Calculated properties

According to MACE-MPA-0 (machine-learned potential), trigonal Cu2 O4 Si1 Zn1 (#164) has a C44 of 35.76 GPa.
At the DFT-PBE level, Nb3Ru6Co2Ni (Pmm2) shows a largest Ru–ligand distance in the first coordination shell of 2.764 Å.
Experiment gives In0.25Ga0.75As (alloy, F-43m) a band gap of 1.18 eV (film, strained on GaAs, optical measurement). According to rSCAN, InGa3As4 (Cm) (+1.6% biaxial strain in the (100) plane, other dimensions held) has a calculated band gap of 0.23 eV.
According to PET-OMat-S+D3(BJ) (machine-learned potential), cubic Lu2 S4 Zn1 (#227) has a min. optical phonon freq. at Γ (imag. as negative) of 48.40 cm-1.
According to DFT (LDA), tetragonal Pb1 S1 Sn1 Te1 (#123) has a formation energy from the elements of -0.38 eV per atom.
At the DFT-PBE level, tetragonal Ni1 Sn1 V4 (#124) shows a highest spin magnetic moment among all atomic sites of 0.220 μB.
According to DFT-r2SCAN, hexagonal Ag1 Li2 (#191) has a density of states N(E) averaged over approximately E_F ± 0.2 eV of 0.318 states/eV per atom and a mean Fermi speed of 8.659 10⁵ m/s.
According to DFT-PBE, hexagonal N3 Nb1 Ta2 (#174) ((0001) plane strained biaxially by -3.6%, remaining dimensions unchanged) has a mean nearest-neighbour distance of 2.043 Å, a distance from tantalum to the closest atom in its first coordination shell of 2.001 Å and a largest Ta–ligand distance in the first coordination shell of 2.124 Å.
According to GW (G0W0@PBE), orthorhombic C3 Hf1 Si2 (#36) has a calculated band gap of 0.52 eV.
According to MACE-MPA-0 (machine-learned potential), tetragonal zirconium diselenide (#137) has an atomic volume of 24.3 A^3/atom.
According to DFT-PBE, tetragonal Si2 Tm1 V1 (#141) has an a of 3.896 Å and a lattice parameter c of 36.03 Å.
At the vdW-DF-cx level, trigonal O9 Pb3 Sn1 Ti2 (#164) shows an atomic volume of 12.8 A^3/atom.